Simulation summary

Ti₆PtAu (Pm3̄, cubic), substitutional zinc on the gold site (ZnAu), 1-in-4 replacement by HSEsol -> electronic density of states near the Fermi level (within about 0.4 eV) 0.755 states/eV per atom
Au3Ag2Zn2 (C2/m), Al substituting for Zn, 1 in 8 by DFT-PBEsol -> energy of substitution -0.39 eV
VCrIrSi (F4̄3m, cubic) by PET-OMat-S (machine-learned potential) -> ΔEf -0.46 eV atom⁻¹
Rh4Pt5, (110) film, about 12 Å thick ({100} on the underlying cubic axes) by DFT-PBEsol -> electronic density of states near the Fermi level (within about 0.2 eV) 1.878 states/eV per atom
Ir₄Sb₃AsS₄ (R3, rhombohedral) by DFT-HSE06 -> ΔH_mix relative to IrSbS (P213) and IrAsS (P213) 24.81 meV per atom
Zn₂GePbAs₄ (Fmm2, orthorhombic) by AM05 -> electronic density of states near the Fermi level (within about 0.4 eV) 0.129 states/eV per atom
Co₇Cu₂Ag (Amm2, orthorhombic) by DFT-PBEsol -> electronic density of states near the Fermi level (within about 0.4 eV) 0.961 states/eV per atom, spin polarization ratio near the Fermi energy -60.25 %, largest local magnetic moment (spin contribution) 1.620 μ_B, ΔH_mix relative to Co₇Ag₃ (Amm2) and Co₇Cu₃ (Amm2) 6.760 meV per atom
CaBi2O4 (C2/m), Mg substituting for Bi, 1 in 8 by DFT-PBEsol -> total spin moment per cell 1 μ_B, largest local magnetic moment (spin contribution) 0.139 μ_B
TeSe5 (C2), (100) surface, 5.3 Å film by HSE06@PBE -> E_vac − E_CBM 5.25 eV
Cs₂TlAs (010) (P2₁/m, monoclinic), 9.9 Å slab by SCAN -> E_vac − E_CBM 1.69 eV
ordered AlSb₀.₅P₀.₅ (P4̄m2, tetragonal) by DFT-r2SCAN (remark: doubtful) -> total (electronic + ionic) dielectric constant 10.8
Co4Ni (I4/m) by MS-PBEl (remark: doubtful: it includes the strain energy of another functional's geometry) -> ΔEf -0.04 eV atom⁻¹
RhCo₅Ni (112̄0) (R3m, rhombohedral), 6.3 Å slab by DFT-PBEsol -> average nearest-neighbour interatomic distance 2.361 Å, geometric slab thickness excluding atomic radii 5.185 Å, smallest interatomic separation 2.311 Å
CaZnGa₃ (100) (I4̄m2, tetragonal), 4.2 Å slab by DFT-r2SCAN -> surface energy 0.94 J/m^2
Sr2CaMoN4 (Pmn21) by DFT-HSE06 -> computed width of the largest electronic gap close to EF 3.133 eV, computed gap between the highest occupied and lowest unoccupied levels 3.133 eV
TaNiCu (112̄0) (P6̄m2, hexagonal), 4.1 Å slab by rMS-RPBEl (remark: doubtful: it includes the strain energy of another functional's geometry) -> surface energy 2.25 J/m^2
PbGeI₄ (C2/m, monoclinic), nanosheet, 4-layer stack by rVV10 (remark: doubtful) -> directionally averaged hole effective mass (harmonic mean) 4.281 m₀
VSe₂, neutral missing vanadium atom (Va_{V}) in a sheet, calculated in a cell of 36 atoms by PBEsol+DMFT -> maximum long-time d-shell magnetic moment in the paramagnetic phase 0.661 μ_B, maximum instantaneous local moment of a d shell 1.895 μ_B
Sr2Ag4SnGe3 (C222), Pd substituting for Ag (site 1 of 3), 1 in 12 by DFT-r2SCAN -> unit-cell parameter a 6.260 Å, lattice constant b 6.282 Å, lattice parameter c 11.40 Å, mean dopant-site bond length (CN = 4) 2.537 Å, lattice volume change on a per-atom basis -0.631 %
Hf₃Si₂ (P4/mbm, tetragonal), substitutional bismuth on the silicon site (BiSi), 1-in-12 replacement by DFT-r2SCAN -> electronic density of states near the Fermi level (within about 0.4 eV) 0.585 states/eV per atom
IrRh₄ (R3̄m, rhombohedral), substitutional palladium on the rhodium site (PdRh) (next to 3 Ir and 9 Rh), 1-in-28 replacement by r²SCAN+rVV10 -> electronic density of states near the Fermi level (within about 0.4 eV) 1.244 states/eV per atom
MgPtPd4 (Cmmm), (100) surface, 3.9 Å film by DFT-HSE06 -> computed band gap 0.00 eV
wurtzite ZnSe (P63mc), Fe substituting for Zn, 5.56% Fe by r²SCAN+rVV10 -> total spin moment per cell 4 μ_B, largest local magnetic moment (spin contribution) 3.421 μ_B
Ag₅Cu₄ (101̄1) (P3̄m1, trigonal), 9.5 Å slab by DFT-r2SCAN -> average nearest-neighbour interatomic distance 2.607 Å, geometric slab thickness excluding atomic radii 9.921 Å, smallest interatomic separation 2.425 Å
Hf₃Zr₃CN₅ (Pmm2, orthorhombic), neutral oxygen interstitial (Oᵢ), 24-atom host supercell, chemical potentials taken from the elemental phases by DFT-HSE06 (remark: doubtful: it includes the strain energy of another functional's geometry) -> defect formation energy -0.03 eV
Au₆AgIn₃ (100) (P2₁/m, monoclinic), 8.2 Å slab by r²SCAN+SOC (remark: doubtful: it includes the strain energy of another functional's geometry) -> surface energy 0.68 J/m^2
Ag₂SnS₂Se (Cmc2₁, orthorhombic) by DFT-HSE06 -> unit-cell parameter a 12.44 Å, lattice constant b 7.278 Å, lattice parameter c 6.870 Å, calculated density 5.098 g/cc, average nearest-neighbour interatomic distance 2.466 Å, smallest interatomic separation 2.368 Å
L21 Rh₂CuSn by SG4 -> electronic density of states near the Fermi level (within about 0.4 eV) 0.488 states/eV per atom
Ni₂Ga₂Al, slab cut parallel to the (112̄0) plane, film thickness ~8 Å, plane indexed on the ordered lattice, Sn replacing the outermost Al atoms by DFT-HSE06 -> electronic density of states near the Fermi level (within about 0.2 eV) 0.313 states/eV per atom
Ir₃Se₂Te₄ (C2/m, monoclinic) by HSEsol -> electronic density of states near the Fermi level (within about 0.4 eV) 0.144 states/eV per atom
ZrWO₄ (I4₁/amd, tetragonal), neutral neon interstitial (Neᵢ), 24-atom host supercell, chemical potentials taken from the elemental phases by r²SCAN-L (remark: doubtful: it includes the strain energy of another functional's geometry) -> defect formation energy 3.50 eV
WTiMo₂Te₈ (P6̄m2, hexagonal), neutral missing tungsten atom (VW), calculated in a cell of 48 atoms by OFR2 -> electronic density of states near the Fermi level (within about 0.4 eV) 0.390 states/eV per atom